formula  space group  case  functional  result
ScHf5N5  P-1  C substituting for N (site 2 of 3), 1 in 15  vdW-DF-cx  average DOS within approximately ±0.4 eV of the Fermi level 0.315 states/eV per atom
D019 trinickel aluminide  -  neutral vacancy on the nickel sublattice, supercell of 24 atoms  TM  average DOS within approximately ±0.4 eV of the Fermi level 0.890 states/eV per atom; spin polarization around the Fermi energy -25.27 %; largest single-site spin moment (m_max) 0.251 μ_B
cubic MgLa2Zn intermetallic  Fm-3m, #225  neutral vacancy on the magnesium sublattice, supercell of 32 atoms  HSE06  average DOS within approximately ±0.4 eV of the Fermi level 0.847 states/eV per atom
hexagonal AuIn intermetallic  P6_3/mmc, #194  -  TM  average DOS within approximately ±0.4 eV of the Fermi level 0.404 states/eV per atom
monoclinic NiPt intermetallic  C2/m, #12  neutral vacancy on the platinum sublattice (next to 8 Ni and 4 Pt), supercell of 32 atoms  r2SCAN+rVV10  average DOS within approximately ±0.4 eV of the Fermi level 1.032 states/eV per atom; spin polarization around the Fermi energy -52.59 %; net μ_spin per cell 18.44 μ_B; largest single-site spin moment (m_max) 0.986 μ_B
orthorhombic LaNiO3 (lanthanum nickel oxide)  Imma, #74  magnesium incorporated on the nickel sublattice, 1 out of 8  BEEF-vdW  average DOS within approximately ±0.4 eV of the Fermi level 0.241 states/eV per atom; spin polarization around the Fermi energy -12.77 %
cubic HfPtNi4 intermetallic  F-43m, #216  copper incorporated on the platinum sublattice, 1 out of 4  PBEsol  average DOS within approximately ±0.4 eV of the Fermi level 1.068 states/eV per atom
Mo  Im-3m  Rh substituting for Mo, 1 in 32  r2SCAN+SOC  average DOS within approximately ±0.4 eV of the Fermi level 0.670 states/eV per atom
hexagonal Sc2Co3Pt intermetallic  P6_3/mmc, #194  neutral vacancy on the scandium sublattice, supercell of 36 atoms  r²SCAN  average DOS within approximately ±0.4 eV of the Fermi level 0.713 states/eV per atom; spin polarization around the Fermi energy -40.12 %; net μ_spin per cell 21.42 μ_B; largest single-site spin moment (m_max) 1.603 μ_B
tetragonal Nb2Ni2GeSi  P4mm, #99  -  r2SCAN+SOC  average DOS within approximately ±0.4 eV of the Fermi level 0.677 states/eV per atom
Rb5Hg19  I4/m  Al substituting for Hg (4-fold site), 1 in 19  r²SCAN  average DOS within approximately ±0.4 eV of the Fermi level 0.380 states/eV per atom
tetragonal CaLaAg4Si4 (calcium lanthanum silver silicide)  P4/mmm, #123  -  r2SCAN+SOC  average DOS within approximately ±0.4 eV of the Fermi level 0.265 states/eV per atom